Computed values

Task: estimate the result of a collision-limit estimate on PBE0-D3(BJ) for the gas-phase reaction Ir(C5Me5)(cod) → Ir(cod) + C5Me5 (cod: 1,5-cyclooctadiene) (remark: not checked against measurements).
Answer: log10 of an upper bound on the high-pressure rate constant in s⁻¹ (200 °C) -30.4, log10 of an upper bound on the high-pressure rate constant in s⁻¹ (300 °C) -21.4 and log10 of an upper bound on the high-pressure rate constant in s⁻¹ (400 °C) -15.2

Q: What does a collision-limit estimate on r2SCAN-D4//PBE0-D3(BJ) give for the gas-phase reaction Ga(SiH3)Cl2 → GaCl2 + SiH3 (remark: not checked against measurements)?
A: The log10 of an upper bound on the high-pressure rate constant in s⁻¹ (200 °C) is -11.6, the log10 of an upper bound on the high-pressure rate constant in s⁻¹ (300 °C) is -6.4 and the log10 of an upper bound on the high-pressure rate constant in s⁻¹ (400 °C) is -2.8.

Q: What does a collision-limit estimate on ωB97M(2)//PBE0-D3(BJ) give for the gas-phase reaction [ZnMeCl]2 → 2 ZnMeCl (remark: not checked against measurements)?
A: The log10 of an upper bound on the high-pressure rate constant in s⁻¹ (200 °C) is 9.5, the log10 of an upper bound on the high-pressure rate constant in s⁻¹ (300 °C) is 10.8 and the log10 of an upper bound on the high-pressure rate constant in s⁻¹ (400 °C) is 11.6.

Task: estimate the result of a collision-limit estimate on ωB97M(2)//PBE0-D3(BJ) for the gas-phase reaction Ti(NMe2)(OMe)3 → Ti(OMe)3 + NMe2 (remark: not checked against measurements).
Answer: log10 of an upper bound on the high-pressure rate constant in s⁻¹ (200 °C) -12.7, log10 of an upper bound on the high-pressure rate constant in s⁻¹ (300 °C) -6.9 and log10 of an upper bound on the high-pressure rate constant in s⁻¹ (400 °C) -2.9

Q: What does a collision-limit estimate on PBE0-D3(BJ) give for the gas-phase reaction MoCl4(NMe2) → MoCl4 + NMe2 (remark: not checked against measurements)?
A: The log10 of an upper bound on the high-pressure rate constant in s⁻¹ (200 °C) is 0.6.

Task: estimate the result of a collision-limit estimate on ωB97M-V//PBE0-D3(BJ) for the gas-phase reaction GeMe3(OAc) → GeMe3 + OAc (remark: not checked against measurements).
Answer: log10 of an upper bound on the high-pressure rate constant in s⁻¹ (200 °C) -29.1

Task: estimate the result of a collision-limit estimate on ωB97M(2)//PBE0-D3(BJ) for the gas-phase reaction Al(OAc)3 → Al(OAc)2 + OAc (remark: not checked against measurements).
Answer: log10 of an upper bound on the high-pressure rate constant in s⁻¹ (200 °C) -43.6, log10 of an upper bound on the high-pressure rate constant in s⁻¹ (300 °C) -32.4 and log10 of an upper bound on the high-pressure rate constant in s⁻¹ (400 °C) -24.5

Task: estimate the result of a collision-limit estimate on CCSD(T)//PBE0-D3(BJ) for the gas-phase reaction RhCl3 → RhCl2 + Cl (remark: not checked against measurements; a ground state's spin is unsure; the program warned about an electronic state).
Answer: log10 of an upper bound on the high-pressure rate constant in s⁻¹ (200 °C) -6.0, log10 of an upper bound on the high-pressure rate constant in s⁻¹ (300 °C) -2.2 and log10 of an upper bound on the high-pressure rate constant in s⁻¹ (400 °C) 0.6